Simulation summary

ZnHgSeTe [P-4m2, tetragonal], Cd_Zn defect (next to 4 Te), 1 of 8 replaced by PBEsol => substitution energy 0.1 eV
Zr3Te2 [I4/mmm, tetragonal], I_Te defect, 1 of 10 replaced by r²SCAN+D3(BJ) => substitution energy 0.4 eV